Calculated properties

[r2SCAN+rVV10 on rev-vdW-DF2 geometries] pristine (111) facet of Ag, ordered monolayer of the thiol C12H23F3S (R-SH → RS* + ½ H2, R = 12,12,12-trifluorododecyl), 3.47 molecules per square nanometre, with 1 in the computational cell (remark: this kind of calculation missed its lab check; without the metal adatoms that real thiolates bind; such changes were mostly too negative): work function shift ΔΦ on coating = 0.50 eV
[rev-vdW-DF2] bare rutile TiO2(110), ordered monolayer of the thiol C11H22S (R-SH → RS* + H*, R = undec-10-enyl, H* on a surface anion), 3.49 molecules per nm², 2 per cell (remark: this kind of calculation missed its lab check; sensitive to the slab's thickness; such changes were mostly too negative; protons moved, so the layer isn't quite the equation's product): work function shift ΔΦ on coating (vacuum-level step, excluding band bending) = -1.02 eV